Computed values

We ran r²SCAN on Re at the Σ3 (112)[1-10] symmetric tilt grain boundary in bcc W (most stable site, one solute atom per 0.74 nm²) and found that its distance from the Re solute to the nearest W atom is 2.69 Å, its Re solute charge from Bader analysis is -0.70 e and its volume of the Voronoi polyhedron around the Re solute is 16.0 Å3.